Simulation summary

| Compound | Case | Method | Remark | Result |
|---|---|---|---|---|
| bare Ru(0001) surface | reaction Ru(EtCp)2 → C14H17Ru* + H* (by C-H scission; Ru(EtCp)2 = bis(ethylcyclopentadienyl)ruthenium) at a full inhibitor layer of 1-hexene (bound by BuCHCH2 → C6H11* + ½ H2; 4.4 per nm²), 1.57 nm² slab cell, gas phase at 10 Pa | transition-state theory on rev-vdW-DF2//r2SCAN+rVV10 | not checked against measurements; assumes that the H is carried off; with estimated vibrations | log10 of the net rate per site in s⁻¹, ignoring competing reactions (150 °C) -17.9; log10 of the net rate per site in s⁻¹, ignoring competing reactions (250 °C) -14.8; log10 of the net rate per site in s⁻¹, ignoring competing reactions (350 °C) -12.6 |
| Si(110) covered by a monolayer of hydrogen (one atom bound to each uppermost Si) | reaction Si-H* + Hf(MeCp)2Me(OMe) → Si-Me* + HfH(MeCp)2(OMe) (Hf(MeCp)2Me(OMe) = methoxo(methyl)bis(methylcyclopentadienyl)hafnium), 1.25 nm² slab cell, gas phase at 10 Pa | transition-state theory on HSE06-D3(BJ)//r2SCAN+rVV10 | r2SCAN+rVV10 missed its lab check on sticking probabilities; with estimated vibrations | log10 of the rate constant of the reaction from the adsorbed state in s⁻¹ (250 °C) -7.2 |
| product state of O-H* + Ru(C6H6)(chd) → O-Ru(C6H6)(chd·H)* on a-HfO2 at 6.7 OH nm⁻² | H2 adsorbed, 1.19 nm² slab cell, gas phase at 10 Pa | transition-state theory on HSE06-D3(BJ)//r2SCAN+rVV10 | not checked against measurements; one patch of a glass that a learned potential made | log10 of the equilibrium fractional coverage by the intact molecule, ignoring reactions (250 °C) -7.0 |
| bare Mo(110) surface | reaction [C4H9S]* + Si(OH)(OtBu)3 → OH* + [C4H9S]Si(OtBu)3 (Si(OH)(OtBu)3 = tris(tert-butoxy)(hydroxy)silane) at a full inhibitor layer of butanethiol (bound by BuSH → C4H9S* + ½ H2; 5.9 per nm²), 1.54 nm² slab cell, gas phase at 10 Pa | transition-state theory on rev-vdW-DF2//r2SCAN+rVV10 | not checked against measurements; a surface atom is drawn up, over an unknown barrier; an inhibitor lifts off the surface, over an unknown barrier; from a constrained structure, not a true saddle; with estimated vibrations | Arrhenius activation energy of the reaction from the adsorbed state (250 °C) 8.88 eV; log10 of the rate constant of the reaction from the adsorbed state in s⁻¹ (250 °C) -73.4; log10 of the reaction probability per collision (250 °C) -88.7 |